Crystal & Symmetry & System & Theory & Surface formation energy [J m⁻²] \\
\hline
As$_4$HfMo(010) surface & Cm & 5.0 Å thick & PET-OMAD-S (machine-learned potential) & 1.6 \\